Simulation summary

Within LAK on r2SCAN geometries, an O atom (of a hydroxyl; neighbours Ga at 1.90 Å (which has 4 O), Ga at 2.15 Å (6 O), In at 2.59 Å (5 O); H at 0.986 Å; 0.99 Å from the defect) at interstitial H (charge +1; as a hydroxyl; nearest metals Ga at 2.3 Å, Ga at 2.7 Å, In at 2.7 Å, Ga at 2.8 Å and Ga at 2.9 Å) in amorphous In-Ga oxide (In:Ga = 1:2) (remark: such values missed their lab check; a learned potential made the glass; includes a lasting rearrangement of the glass) is found to have a quadrupole coupling C_Q of ¹⁷O of 5.69 MHz and a field-gradient asymmetry η of 0.75.
Within r2SCAN+rVV10 on rescaled rev-vdW-DF2 geometries, Si-terminated Mo3Si(110) with one Mo atom 1.5 Å below the surface replaced by Sc (remark: the same calculation in rev-vdW-DF2 missed its lab check on pure metals) is found to have a substitution energy (Sc taken from solid Sc, Mo returned to solid Mo) of -0.03 eV and a segregation energy (from the like site 4.1 Å deep, negative if this site is favored) of -0.05 eV.
Within HSE06 ΔSCF, a Ga atom (bonded to 3 O at 1.80 to 1.82 Å and 1 S at 2.25 Å; bonded to the added S; 1.0 Å into the amorphous InGaZnO4 from the interface) at an O vacancy with added S (charge 0; 1.6 Å into the amorphous InGaZnO4 from the interface) in a stack of amorphous Al2O3 on amorphous InGaZnO4 (remark: atoms' shifts narrowly missed their lab check; one small model of the interface) is found to have a core-level Ga 2p binding-energy shift (relative to the mean line inside the amorphous InGaZnO4 without the defect) of -0.37 eV.
Within r2SCAN, a vacancy of Zn in zinc-blende ZnSe [F-43m] (charge -2) (remark: such values missed their lab check, which had only other elements) is found to have an initial-state Se 3d binding-energy shift from the perfect crystal (mean over 4 atoms 2.3 Å from the defect's centre) of -1.38 eV and an initial-state Zn 2p binding-energy shift from the perfect crystal (mean over 12 atoms 3.9 Å from the defect's centre) of -0.79 eV.
Within r2SCAN+rVV10, the band of the symmetric C-H stretch of CH2 bonded to C and Ir (one mode per cell) at the reacting site after the step ZnEt* → Zn* + Et* (earlier: ZnEt2 dissociates at its bond to Et) on pristine Ir(111) (1.0 nm² per periodic cell) (remark: the product may have lower forms) is found to have a mean length of the stretching bonds of 1.095 Å.
An O atom (bonded to 2 Ge at 1.72 to 1.73 Å with an angle of 158°; 3.6 Å from the defect's centre; 2.9 Å into the amorphous GeO2 from the interface) at a Ge dangling bond (backed by two Ge and one O) with added F (charge 0; 0.1 Å into the Ge from the interface) in a stack of GeO2 on Ge(001) was studied in r2SCAN ΔSCF on HSE06 geometries (remark: atoms' shifts narrowly missed their lab check; one small model of the interface), where its core-level O 1s binding-energy shift (relative to the mean line inside the amorphous GeO2 without the defect) equals -0.18 eV.
Within r2SCAN+rVV10, a bilayer heterojunction with a HfS2 top layer and a polar CuGaP2Se6 bottom layer (√3×√3/1×1 supercell, twist angle 30°, polar layer strained to match, its polarization pointing toward HfS2, which is on its Cu side) (remark: not checked against measurements) is found to have an interlayer binding energy of 17.91 meV/Å², an interlayer spacing between the facing atomic planes of 3.180 Å, an electrostatic potential step (vacuum above minus below) of 0.258 V and an electron transfer from the polar layer to HfS2 of 3.28 ×10¹² cm⁻².
Within HSE06, Ba on Hf's site next to a vacancy of O in monoclinic HfO2 [P21/c] (charge -3, spin 1/2, on the O site with 3 Hf at a mean 2.08 Å, about C1 symmetry, nucleus: Hf with 7 O at 2.11 to 2.24 Å, 3.23 Å from the atom with the most spin) (remark: hardly checked against measurements for such a metal; the orbital term is left out, and may be large; the isotropic part lacks core polarization) is found to have a principal ¹⁷⁷Hf hyperfine value (smallest in size) of -1.91 MHz, a principal ¹⁷⁷Hf hyperfine value (middle in size) of -14.8 MHz and a principal ¹⁷⁷Hf hyperfine value (largest in size) of -16.1 MHz.
Within optB88-vdW//rev-vdW-DF2, the elementary step Si3H8* → SiH3SiH2SiH2* + H* on tetragonal WSi2(112) (Si termination) with CH3 pre-adsorbed at 4.8 per nm² (slab cell with a surface area of 1.24 nm²) (remark: the same calculation in rev-vdW-DF2 missed its lab check on clean surfaces' barriers) is found to have an activation barrier from the adsorbed reactant of 0.89 eV, a reverse activation barrier from the separately adsorbed products of 0.73 eV, an energy of the transition state relative to the gas-phase reactant of 0.37 eV and an energy of the transition state less that on the clean surface, both relative to the gas of 0.66 eV.
Within harmonic transition-state theory on optB88-vdW//rev-vdW-DF2, H-H bond scission in adsorbed H2 to give 2 H* on Rh(211) precovered by 7.5 O nm⁻² (slab cell with a surface area of 1.07 nm²) (remark: the same calculation in rev-vdW-DF2 missed its lab check on clean surfaces' barriers) is found to have a log10 of the forward rate constant in s⁻¹ (200 °C) of 12.8, a log10 of the forward rate constant in s⁻¹ (300 °C) of 12.9, a log10 of the forward rate constant in s⁻¹ (400 °C) of 12.9 and a log10 of the backward rate constant in s⁻¹ (300 °C, per site at unit coverages) of 10.7.
gaseous SbMe2(NiPr2) (name: (diisopropylamido)dimethylantimony) was studied in G0W0@ωB97X-D3(BJ)//ωB97X-D3(BJ), where its binding energy of occupied level 1 (counted from the highest, with levels of like energy grouped) equals 7.7 eV.
Within r2SCAN ΔSCF, an O atom (neighbours Zn at 1.97 Å (which has 4 O), Zn at 1.98 Å (4 O), Zn at 1.99 Å (5 O), In at 2.20 Å (5 O); 2.56 Å from the defect) at interstitial H (charge -1; as H on metal; nearest metals Zn at 1.8 Å, In at 1.9 Å, In at 2.3 Å, Zn at 2.8 Å and Zn at 3.2 Å) in non-crystalline In-Zn oxide of metal composition In:Zn = 1:2 (remark: not checked against measurements; a learned potential made the glass; usually not the lowest form at this charge; includes a lasting rearrangement of the glass; without the cell's charged background, about 0.2 eV higher per unit of positive charge) is found to have a core-level O 1s binding-energy shift (relative to its element's mean in the defect-free film) of 0.03 eV.
gaseous InOBr (name: bromooxoindium) was studied in G0W0@ωB97X-D3(BJ)//ωB97X-D3(BJ) (remark: not checked against measurements), where its binding energy of occupied level 8 (counted from the highest, with levels of like energy grouped) equals 28.1 eV.
Within DD-PBE0 on HSE06 geometries, an oxygen–yttrium defect pair (O_i–Y_Al) in α-alumina (charge +1, spin 1/2, about C1 symmetry, nucleus: Al with 6 O at 1.77 to 1.96 Å, 1.79 Å from the atom with the most spin) (remark: the isotropic part lacks core polarization) is found to have an isotropic ²⁷Al hyperfine coupling a of -18.0 MHz and an axial ²⁷Al hyperfine coupling b (A∥ = a + 2b) of 1.52 MHz.
Interstitial boron (B_i) diffusion in molybdenum disilicide [I4/mmm, no. 139] was studied in PBEsol on rescaled r2SCAN geometries (remark: not checked against measurements), where its migration barrier for diffusion in three dimensions (without zero-point energy) equals 2.67 eV and its migration barrier for diffusion in three dimensions (with zero-point energy from r2SCAN) equals 2.63 eV.
Si substituting for Al at the coincidence interface of Al-terminated θ-CuAl2(001) with Ti(0001) (1.08 nm² of interface per solute atom, supercell with 3:15 surface cells, rotation angle 15°, in-plane strains in Ti of 0.1% and -3.6%) was studied in r2SCAN (remark: not checked against measurements; an idealized interface, with no sites tried inside the Ti; the partner has distorted; may depend strongly on the coverage; the host has moments that may be an artifact; the interface was relaxed in a higher electronic state; the fracture surfaces are metastable; the conductor would break within itself first), where its free-surface segregation energy from a substitutional site in bulk CuAl2 (negative if bound) (solute on the Ti fracture surface) equals -0.71 eV.
Within r2SCAN on r2SCAN+rVV10 geometries, a surface Pt atom (bonded to 9 Pt, and to O of the adsorbate; 0.1 Å above the adsorbate-free surface's top heavy atom; one of 3 alike) beside reacted N2O (split into N2 (on Pt) and O (on Pt)) on bare Pt(111) surface (adsorbate coverage of 0.94 per nm²) (remark: other products may be lower) is found to have a Bader charge of Pt (ground state) of 0.19 e and a Bader charge of Pt (with the core hole, counting its charge) of 0.20 e.
Within optB86b-vdW on r2SCAN geometries, dissolved W in RhSi [Pnma] (rich limits set by the pure elements or spontaneous vacancies, ignoring other compounds) (remark: the same calculation in r2SCAN missed its lab check; this route is in doubt) is found to have an equilibrium activation energy of diffusion by Rh vacancies, from its most stable site (Rh-rich) of 5.62 eV and an equilibrium activation energy of diffusion by Rh vacancies, from its most stable site (Si-rich) of 3.58 eV.
Within r2SCAN, a Zn atom (bonded to 4 O; 3.51 Å from the defect) at interstitial H (charge -1; as H on metal; nearest metals Ga at 1.6 Å, Ga at 2.0 Å, Ga at 2.9 Å, In at 3.0 Å and Zn at 3.3 Å) in a-InGaZnO (In:Ga:Zn = 1:3:6) (remark: not checked against measurements; a learned potential made the glass; usually not the lowest form at this charge; without the cell's charged background, about 0.2 eV higher per unit of positive charge; with the core hole its sign may differ) is found to have an initial-state Zn 1s binding-energy shift (relative to its element's mean in the defect-free film) of -0.18 eV and an initial-state Zn 1s binding-energy shift (relative to the same atom without the defect) of 0.10 eV.
Within r2SCAN, an O atom (bonded to 2 Ga and 2 Zn at 1.87 to 2.19 Å) in non-crystalline Ga-Zn oxide of metal composition Ga:Zn = 1:2 (pristine, quenched model 3) (remark: such values missed their lab check; a learned potential made the glass) is found to have a quadrupole coupling C_Q of ¹⁷O of 1.97 MHz and a field-gradient asymmetry η of 0.37.
Within PBE0-D3(BJ)//ωB97X-D3(BJ), the gas-phase protolysis SnClF3 + HF → SnF4 + HCl is found to have a reaction enthalpy at 298 K of 41.9 kJ/mol.
gallium oxide [R-3c, no. 167] (corundum structure, (0001)[-1100] shear, all other stress components relaxed) was studied in HSE06 on r2SCAN geometries (remark: past the first instability in r2SCAN; on a coarse k-mesh that may miss the band edges), where its band gap (at r2SCAN's highest stress) equals 3.96 eV.
Within optB86b-vdW on r2SCAN geometries, titanium incorporated on the molybdenum sublattice in molybdenum monocarbide [P-6m2, no. 187] (remark: not checked against measurements) is found to have a solution energy (against bulk Ti and bulk Mo) of 0.01 eV.
a single Mn atom adsorbed at an A-type, square-microfaceted step of Re(0001) was studied in transition-state theory on RPBE with r2SCAN+rVV10's prefactor (remark: the same calculation in r2SCAN+rVV10 missed its lab check on barriers; functionals disagree on its spin; the prefactor is assumed, and may be tenfold off), where its rate per path of descending the step by exchange (25 °C) equals 0.33 s⁻¹, its rate per path of descending the step by exchange (100 °C) equals 120 s⁻¹, its rate per path of descending the step by exchange (250 °C) equals 90000 s⁻¹ and its rate per path of descending the step by exchange (400 °C) equals 3.6e+06 s⁻¹.
Within r2SCAN, an O atom (bonded to 1 In, 1 Ga and 1 Zn; 3.31 Å from the defect) at an O vacancy (charge 0; the missing O was bonded to 1 In, 1 Ga and 1 Zn; nearest metals Ga at 1.6 Å, Zn at 1.8 Å, In at 2.5 Å, Zn at 3.2 Å and Ga at 3.3 Å) in amorphous In-Ga-Zn oxide (In:Ga:Zn = 1:2:1) (remark: not checked against measurements; a learned potential made the glass; with the core hole its sign may differ) is found to have an initial-state O 1s binding-energy shift (relative to its element's mean in the defect-free film) of -0.12 eV and an initial-state O 1s binding-energy shift (relative to the same atom without the defect) of -0.07 eV.
One impact of a neutral 35 eV Ar atom on Si0.5Ge0.5(100)-(2×1), with one Cl on each dimer atom (incident along the normal, aimed at a point 0.1 Å from the middle of the widest gap between the top atoms, on a line that passes 1.85 Å from Ge 1.2 Å below the top and 0.23 Å from Ge 2.5 Å below the top, slab at 0 K) was studied in r2SCAN molecular dynamics (remark: not checked against measurements; the slab is thin for this impact; one trajectory, not a mean), where its number of the slab's bonds left broken (between the atoms that remain, after relaxing) equals 3 and its number of new bonds in the slab (between the atoms that remain, after relaxing) equals 8.
Within r2SCAN+rVV10 on rev-vdW-DF2 geometries, an ordered monolayer of C6H6O (R-OH → RO* + H*, R = phenyl, H* on a surface anion) on unfunctionalized RuO2(110) (areal density 5.1 nm⁻², 2-molecule supercell) (remark: this kind of calculation missed its lab check; r2SCAN+rVV10's magnetism here may be an artefact; such changes were mostly too negative; without spin, though the layer may be magnetic) is found to have a change in work function on coating of -2.06 eV.
Within LAK on r2SCAN geometries, AlP (F-43m) with C on 3.12% of the P sites (7.6×10²⁰ cm⁻³) (periodic array of neutral dopants, at the undoped r2SCAN lattice, no spin-orbit coupling) (remark: not checked against measurements) is found to have a shift on doping of the lowest level into which the conduction band edge splits of 0.042 eV, a spectral weight of the lowest level into which the conduction band edge splits of 66 %, a shift on doping of the second-lowest level into which the conduction band edge splits of 0.123 eV and a spectral weight of the second-lowest level into which the conduction band edge splits of 33 %.
Within r2SCAN+rVV10, Sr single atom + V_Se(top) in free-standing GaSe monolayer (remark: not checked against measurements; from below, a trap on the path costs more to leave) is found to have a barrier to pass through the sheet from where it lands (from above) of 1.65 eV and a barrier to pass through the sheet from where it lands (from below) of 1.35 eV.
Within transition-state theory on r2SCAN+rVV10, the reaction H2 → H* + H* (dissociative adsorption) on bare InAs(110) (1.57 nm² cell) (remark: this method missed its lab check on barriers) is found to have a log10 of the rate of crossing the barrier in s⁻¹ (from the gas at 1 Torr, per free site, 100 °C) of -14.4, a log10 of the rate of crossing the barrier in s⁻¹ (from the gas at 1 Torr, per free site, 200 °C) of -10.5, a log10 of the rate of crossing the barrier in s⁻¹ (from the gas at 1 Torr, per free site, 300 °C) of -7.9 and a log10 of the rate of crossing the barrier in s⁻¹ (from the gas at 1 Torr, per free site, 400 °C) of -6.1.
subsurface interstitial O under the ferromagnetic Co(0001) surface (weakest-bound O at 4.2 atoms/nm² (2/cell), most stable subsurface site at depth ≤ 2.15 Å, others still adsorbed) was studied in rev-vdW-DF2, where its largest displacement of a host atom (in the cell, from all its O atoms together) equals 0.29 Å and its strain energy of the host lattice (in the cell, from all its O atoms together) equals 1.11 eV.
Within RPBE, a single tin atom on the (100) face of silver (remark: the same calculation in r2SCAN+rVV10 missed its lab check on barriers) is found to have a hopping diffusion barrier in the easiest direction of 0.525 eV and a barrier for exchange with a surface atom of 0.419 eV.